Simulation summary

Task: estimate the GGA-PBE result for NiPt₃GeSi₃ [Pm] ((010) biaxial strain, ε = -2.4%).
Answer: a 5.414 angstrom, unit-cell parameter b 3.692 angstrom, length of lattice vector c 5.861 angstrom, crystal density 11.35 g/cc, mean NN distance 2.407 angstrom and minimum first-shell coordination distance d_min of Ni 2.367 angstrom

Task: estimate the GGA-PBEsol result for MnVO2S2 [Pm] (at 12 GPa).
Answer: a 4.953 angstrom, unit-cell parameter b 2.884 angstrom, length of lattice vector c 4.868 angstrom, crystal density 4.824 g/cc, mean NN distance 1.946 angstrom and minimum first-shell coordination distance d_min of O 1.764 angstrom